Simulation summary

Q: What does SevenNet-l3i5 (machine-learned potential) give for Ag2IrZn6 (C2/m)?
A: The bulk elastic modulus is 110 GPa.

Task: estimate the HSE06 result for germanium-site arsenic in Al3Au4GeSr2 (P-4m2) (1 out of 4).
Answer: density of electronic states g(E) within roughly 0.4 eV on either side of the Fermi level 0.357 states/eV per atom

Task: estimate the r2SCAN result for CdHgSe2 (Cm).
Answer: V/N 29.2 Å^3/atom

Q: What does r²SCAN+SOC give for La2Zr3Zn2 (R3m)?
A: The theoretical band-gap energy is 0.00 eV.

Q: What does WC give for the AsIn3Sb2(0 1 0) surface (Cmc2_1) (film 9.3 angstroms in thickness) (remark: doubtful: it includes the strain energy of another functional's geometry)?
A: The surface energy γ is 0.41 J/m^2.

Task: estimate the LDA result for iron-site copper in cubic strontium ferrate(IV) (1 out of 8).
Answer: density of electronic states g(E) within roughly 0.4 eV on either side of the Fermi level 0.284 states/eV per atom, net spin magnetization integrated over the cell 23.87 Bohr magnetons and largest atomic spin magnetic moment 2.658 Bohr magnetons

Q: What does HSE06 give for ordered PbSe0.5Te0.5 (P2/m)?
A: The smallest interatomic separation is 3.088 Å.

Q: What does PBEsol give for O8Sb2SrZr (Cmmm)?
A: The static dielectric constant is 20.8.

Q: What does HSE06+D3(BJ) give for a neutral Se interstitial in SbSe (C2/m) (36-atom cell)?
A: The theoretical ε(lowest unoccupied) − ε(highest occupied) is 0.081 eV.

Q: What does PET-OMat-S (machine-learned potential) give for Al4MgSr (P6/mmm)?
A: The V/N is 22.8 Å^3/atom.

Q: What does rVV10 give for Ga2SeTe4 (C2/m) (remark: doubtful: the gap is so narrow that the bands may be inverted)?
A: The conduction-band effective mass is 0.28 mₑ.

Q: What does LDA give for the (110) surface of Y3AlN (Cmcm) (10.2 Å film)?
A: The density of electronic states g(E) within roughly 0.4 eV on either side of the Fermi level is 0.845 states/eV per atom.

Q: What does HSE06 give for MgC2 (P42/mnm)?
A: The theoretical largest energy gap near the Fermi level is 3.771 eV and the theoretical ε(lowest unoccupied) − ε(highest occupied) is 3.771 eV.

Q: What does r²SCAN+D3(BJ)-ATM give for CaCuNSr (Cmcm)?
A: The E_f is -0.53 eV/atom.

Q: What does SCAN give for neutral oxygen in an interstitial position in CaCl6CsSb (P312) (pure-element reservoirs, 27-atom supercell) (remark: doubtful: it includes the strain energy of another functional's geometry)?
A: The formation energy is 0.45 eV.

Q: What does HSE06 give for Ag3Cu3Ru2 (C2/m)?
A: The density of electronic states g(E) within roughly 0.4 eV on either side of the Fermi level is 0.540 states/eV per atom.

Task: estimate the r²SCAN+SOC result for a (1 1 0)-oriented surface of NpO2 (neptunium(IV) oxide) (Fm-3m) (film 3.8 angstroms in thickness).
Answer: magnetic moment per atom 0.96 μ_B/atom

Q: What does PBEsol give for the CoFeNi3(11-20) surface (R3m) (film 8.6 angstroms in thickness)?
A: The mean distance to the closest neighbouring atom is 2.382 Å, the geometric slab thickness excluding atomic radii is 7.385 Å and the smallest interatomic separation is 2.316 Å.

Task: estimate the r²SCAN+SOC result for ScGe2 (C2/c).
Answer: density of electronic states g(E) within roughly 0.4 eV on either side of the Fermi level 0.381 states/eV per atom

Q: What does PBEsol give for a neutral vacancy on the nickel sublattice (next to 11 Ni and 1 Si) in Ni8Si (I4/mmm) (supercell size: 27 atoms)?
A: The density of electronic states g(E) within roughly 0.4 eV on either side of the Fermi level is 1.440 states/eV per atom, the spin polarization around the Fermi energy is -25.55 %, the net spin magnetization integrated over the cell is 5.954 Bohr magnetons and the largest atomic spin magnetic moment is 0.324 Bohr magnetons.

Q: What does PBEsol give for Mg4NiRh (P4/mmm)?
A: The V/N is 16.6 Å^3/atom.

Task: estimate the r2SCAN result for CrMn2Co (P4/mmm) (remark: doubtful).
Answer: magnetic moment per atom 1.25 μ_B/atom

Task: estimate the r²SCAN+rVV10 result for the (010) surface of HfNbNiSi2 (C2/m) (7.6 Å film).
Answer: work function 4.42 eV

Task: estimate the PBEsol result for indium-site zinc (site 2 of 2) in In3N7Sc4 (Immm) (1 out of 6).
Answer: theoretical largest energy gap near the Fermi level 1.459 eV and theoretical ε(lowest unoccupied) − ε(highest occupied) 0.000 eV